## Mn4Fe2SiGe5 [Immm]
r2SCAN results
crystallographic density Dx: 6.813 g cm⁻³
nearest-neighbor distance averaged over all atoms: 2.473 Å
length of lattice vector a: 5.023 Å
b: 8.210 Å
unit-cell edge length c: 8.542 Å
mean nearest-neighbour (NN) distance of germanium for a coordination number of 6: 2.506 Å